Computed values

At the PBEsol ΔSCF on HSE06 geometries level, an Al atom (bonded to 4 O at 1.74 to 1.82 Å; 4.8 Å from the defect's centre; 0.3 Å into the amorphous In3GaZn2O8 from the interface) at an O vacancy with added NH (charge +3; spin moment 1 μB; 1.0 Å into the amorphous In3GaZn2O8 from the interface) in a stack of amorphous Al2O3 on amorphous In3GaZn2O8 (remark: atoms' shifts narrowly missed their lab check; one small model of the interface; the mean of any spin-split line; includes a wider rearrangement of the stack; atoms move off their sites; the frozen core made Al's shifts 12% off in test molecules; includes this model's interface dipole) shows a core-level Al 2p binding-energy shift (relative to the mean line inside the amorphous Al2O3 without the defect) of 0.09 eV.

According to LAK ΔSCF on r2SCAN geometries, an Al atom (bonded to 5 O at 1.78 to 2.09 Å; 2.1 Å from the defect's centre; 3.8 Å into the amorphous Al2O3 from the electrode's outer plane) at interstitial H (2.5 Å into the amorphous Al2O3 from the electrode's outer plane) in a stack of amorphous Al2O3 between TiN(001) electrodes with 5.2 more O per nm² (remark: atoms' shifts narrowly missed their lab check; one small model of the interface; the stack has a lower, rebuilt form; the frozen core made Al's shifts 12% off in test molecules) has a core-level Al 2p binding-energy shift (relative to the same atom without the defect) of 0.83 eV.

At the r2SCAN ΔSCF level, B on Al's site next to interstitial N in wurtzite AlN (P63mc) (charge +3, atom: Al with 4 N at 1.83 to 2.31 Å, 3.1 Å from the defect) (remark: such values missed their lab check, which had only other elements) shows a core-level Al 2p binding-energy shift (relative to the perfect crystal) of 2.05 eV, an initial-state part of the Al 2p shift (relative to the perfect crystal) of 2.10 eV and a final-state (screening) part of the Al 2p shift (relative to the perfect crystal) of -0.05 eV.

According to PBEsol ΔSCF on HSE06 geometries, an Al atom (bonded to 4 O at 1.78 to 1.88 Å; 2.0 Å from the defect's centre; 4.9 Å into the amorphous Al2O3 from the interface at the Ga face (0001) of Al0.25Ga0.75N) at an O vacancy (charge 0; 3.9 Å into the amorphous Al2O3 from the interface at the N face (000-1) of Al0.25Ga0.75N) in a stack of Al2O3/Al0.25Ga0.75N(0001) stack (remark: atoms' shifts narrowly missed their lab check; one small model of the interface; the glass has partly ordered; the frozen core made Al's shifts 12% off in test molecules; includes this model's interface dipole) has a core-level Al 2p binding-energy shift (relative to the mean line inside the Al0.25Ga0.75N without the defect) of 0.60 eV, an initial-state part of the Al 2p shift (relative to the mean line inside the Al0.25Ga0.75N without the defect) of 0.27 eV and a final-state (screening) part of the Al 2p shift (relative to the mean line inside the Al0.25Ga0.75N without the defect) of 0.33 eV.

At the r2SCAN ΔSCF level, the Va_O–Al_Si center in quartz (silica) (P3_221, trigonal) (charge +1, atom: Al with 3 O at 1.65 to 1.68 Å, part of the defect) (remark: such values missed their lab check, which had only other elements; an unsure alignment) shows a core-level Al 2p binding-energy shift (relative to Al on Si's site at charge -1) of 3.14 eV and an initial-state part of the Al 2p shift (relative to Al on Si's site at charge -1) of 2.99 eV.

At the PBEsol ΔSCF on HSE06 geometries level, an Al atom (bonded to 3 O at 1.74 to 1.80 Å and 1 N at 1.78 Å; bonded to the added N; 0.5 Å into the amorphous Al2O3 from the interface) at an O vacancy with added N (charge -1; 0.1 Å into the amorphous InGaZnO4 from the interface) in a stack of non-crystalline Al2O3 layer over a non-crystalline InGaZnO4 underlayer (remark: atoms' shifts narrowly missed their lab check; one small model of the interface; includes a wider rearrangement of the stack; the frozen core made Al's shifts 12% off in test molecules) shows a core-level Al 2p binding-energy shift (relative to the mean line inside the amorphous Al2O3 without the defect) of -0.84 eV, an initial-state part of the Al 2p shift (relative to the mean line inside the amorphous Al2O3 without the defect) of -0.56 eV and a final-state (screening) part of the Al 2p shift (relative to the mean line inside the amorphous Al2O3 without the defect) of -0.28 eV.

At the LAK ΔSCF on r2SCAN geometries level, an Al atom (bonded to 3 O at 1.74 to 1.86 Å and 3 Ru at 2.60 to 2.73 Å; 2.1 Å into the amorphous Al2O3 from the electrode's outer plane) in a stack of amorphous Al2O3 between Ru(0001) electrodes (remark: atoms' shifts narrowly missed their lab check; one small model of the interface; the stack has a lower, rebuilt form; the shift's zero is unsure by a few tenths of an eV; the frozen core made Al's shifts 12% off in test molecules) shows a core-level Al 2p binding-energy shift (relative to the mean line 3 to 5.5 Å from the metal in the amorphous Al2O3) of -1.53 eV.

According to r2SCAN ΔSCF on HSE06 geometries, an Al atom (bonded to 4 N at 1.89 to 1.92 Å; 5.9 Å into the Al0.25Ga0.75N from the interface at the metal face (0001) of Al0.25Ga0.75N) in a stack of SiO2 on the polar faces of Al0.25Ga0.75N (remark: atoms' shifts narrowly missed their lab check; one small model of the interface; the frozen core made Al's shifts 12% off in test molecules) has a core-level Al 2p binding-energy shift (relative to the mean line inside the Al0.25Ga0.75N) of 0.02 eV.

At the HSE06 ΔSCF on r2SCAN geometries level, the O_i–Al_Ga center in IGZO (P2/m, monoclinic) (Ga and Zn ordered in rows, charge 0, on the O site with 1 Ga at 1.94 Å and 3 In at 2.21 to 2.23 Å, atom: Al with 5 O at 1.83 to 1.90 Å, part of the defect) (remark: such values missed their lab check, which had only other elements) shows a core-level Al 2p binding-energy shift (relative to Al on Ga's site at charge 0) of -0.08 eV.

According to r2SCAN ΔSCF, vanadium at the aluminum position in α-alumina (R-3c, rhombohedral) (charge +2, atom: Al with 6 O at 1.81 to 2.09 Å, 2.9 Å from the defect) (remark: such values missed their lab check, which had only other elements) has a core-level Al 2p binding-energy shift (relative to the perfect crystal) of 0.87 eV, an initial-state part of the Al 2p shift (relative to the perfect crystal) of 0.93 eV and a final-state (screening) part of the Al 2p shift (relative to the perfect crystal) of -0.06 eV.

According to PBEsol ΔSCF on HSE06 geometries, an Al atom (bonded to 4 O at 1.81 to 2.23 Å; 1.6 Å from the defect's centre; 3.7 Å into the amorphous Al2O3 from the interface) at an O vacancy (charge 0; 5.2 Å into the amorphous Al2O3 from the interface) in a stack of non-crystalline Al2O3 layer over a non-crystalline InGa3Zn2O8 underlayer (remark: atoms' shifts narrowly missed their lab check; one small model of the interface; the frozen core made Al's shifts 12% off in test molecules) has a core-level Al 2p binding-energy shift (relative to the same atom without the defect) of -0.93 eV, an initial-state part of the Al 2p shift (relative to the same atom without the defect) of -0.18 eV and a final-state (screening) part of the Al 2p shift (relative to the same atom without the defect) of -0.75 eV.

According to HSE06 ΔSCF, an Al atom (bonded to 4 N at 1.83 to 2.29 Å; 2.7 Å from the defect's centre; 1.7 Å into the Al0.25Ga0.75N from the interface at the N face (000-1) of GaN) at an N vacancy (charge +3; 0.9 Å into the GaN from the interface at the N face (000-1) of GaN) in a stack of commensurately strained Al0.25Ga0.75N on (0001) GaN (remark: atoms' shifts narrowly missed their lab check; one small model of the interface; the alloy is an ordered stand-in; the frozen core made Al's shifts 12% off in test molecules) has a core-level Al 2p binding-energy shift (relative to the mean line inside the Al0.25Ga0.75N without the defect) of 1.61 eV.